LAK on r²SCAN geometries predicts that an O atom (bonded to 1 In, 1 Ga and 2 Zn; 3.12 Å from the defect) at interstitial H (charge -1; as H on metal; nearest metals Zn at 1.6 Å, Zn at 1.8 Å, Ga at 2.8 Å, Ga at 3.0 Å and In at 3.1 Å) in amorphous InGaZnO<sub>4</sub> generated with a cooling rate of 3 K/ps (remark: such values missed their lab check; a learned potential made the glass; usually not the lowest form at this charge) has a C_Q (e²qQ/h) of ¹⁷O of -3.35 MHz.